Calculations on a Pd-for-Hf substitution in monoclinic hafnia (charge +2, spin 1, about C1 symmetry, nucleus: O with 3 Hf at 2.03 to 2.19 Å, 2.7 Å from the atom with the most spin) with HSE yield an a_iso(¹⁷O) of -6.20 MHz, a ¹⁷O dipolar hyperfine coupling T (A∥ = a_iso + 2T) of -5.54 MHz, a ¹⁷O nuclear quadrupole coupling e²Qq/h of -1.54 MHz, an asymmetry parameter η of 0.88, a N↑ − N↓ in the atom's Voronoi cell of 0.066 electrons and a l = 0 projected spin population in the atom's PAW sphere of 0.002 electrons.